[r²SCAN+rVV10] OH-terminated α-cristobalite SiO₂(101) with 4.9 single Si-OH groups per nm², band of the symmetric Ru-C stretch of CH bonded to two C and Ru (mixed with the skeletal bend at Ru bonded to seven C and O; one mode per cell) at the reacting site after the step O-H* + RuCpEt(CO)2 → O-Ru(C5H5)(CO)2* + C2H6, 1.6 nm² per periodic cell (remark: the product may have lower forms; less sure, as it couples to atoms that were held): relative contribution of the named vibration to the band = 62 %
[r²SCAN+rVV10] β-Si₃N₄(0001) with surface densities of 6.0 nm⁻² for NH₂ and 6.0 nm⁻² for NH, band of the wag of NH2 bonded to two Si (one mode per cell) at the reacting site after the step N-MoF5* + N2H4 → N-MoF4(NHNH2)* + HF (earlier: MoF6 binds at N-H and loses F as HF; one surface proton had also moved), 1.5 nm² per periodic cell (remark: the product may have lower forms): relative contribution of the named vibration to the band = 70 %